DFT results

[transition-state theory on optB88-vdW//r2SCAN+rVV10] a-SiO2 with an OH site density of 4.1 sites/nm², RuO4 adsorbed on a full inhibitor layer of pivalic acid (bound by tBuCOOH + OH* → C5H9O2* + H2O; 2.8 per nm²), 1.45 nm² cell, gas at 10 Pa (remark: not checked against measurements; one patch of a glass that a learned potential made; the slab has a lower form; with estimated vibrations): log10 of the equilibrium fractional coverage by the intact molecule, ignoring reactions (250 °C) = -5.7